First-principles data

DFT (r2SCAN) gives trigonal Pt₂LaSrAs₂ (space group #164) a Drude plasma energy ħΩ_p of 3.63 eV, an rms Fermi velocity ⟨v_F²⟩^(1/2) of 7.52 ×10⁵ m/s, a ρ0 × λ of 28.4 ×10⁻¹⁶ Ω m², an ωp,min of 0.56 eV, a highest plasma frequency ωp in any direction of 4.43 eV and an electrical resistivity times electron mean free path (ρ·λ) for transport along the best axis of 19.1 ×10⁻¹⁶ Ω m².